First-principles data

At the DFT (r2SCAN) level, Hg2GePbBi4 (I-4, no. 82) shows a calculated density of 8.389 g cm⁻³, a ⟨d_NN⟩ of 2.836 Å, a lattice constant a of 6.725 Å, a lattice constant c of 13.28 Å and an average distance from the Pb site to its 4 nearest neighbors of 3.019 Å.

At the hybrid DFT (HSE06) level, MgZnTe2 (Pmc21) (-2.4% biaxial strain in the (100) plane) shows a theoretical minimum vertical band gap of 2.478 eV.

According to DFT (PBEsol), CuPbBi (F-43m) has a ΔE_f of 0.12 eV/atom.

According to rSCAN, Ge5Si2C (Cmm2) has a ΔE_f of 0.27 eV/atom.